Simulation summary

Task: estimate the one-shot HSE06 on r2SCAN+rVV10 orbitals and geometries result for a freestanding (001)-oriented monoclinic ZrO2 (P21/c) thin film with a thickness of 6 cation layers (2×1 cell, bare, doped with 1 Si for Zr per 54 Å² cell, dopants in the second cation layer) (remark: the same calculation in r2SCAN+rVV10 missed its lab check; the doped film is only metastable with the dopants in the middle).
Answer: segregation energy relative to the film center (negative = favorable) -0.572 eV per Si

Q: What does one-shot HSE06 on r2SCAN+rVV10 orbitals and geometries give for an antipolar o-Hf0.5Zr0.5O2 (001) film (Pbca, freestanding, 6 cation layers thick) (indexed on a 10.0 × 5.2 × 5.1 Å cell, Hf and Zr in alternate planes, bare, doped with 1 Si for Hf per 53 Å² cell, dopants in the outermost cation layer) (remark: the same calculation in r2SCAN+rVV10 missed its lab check)?
A: The segregation energy relative to the film center (negative = favorable) is -2.625 eV per Si.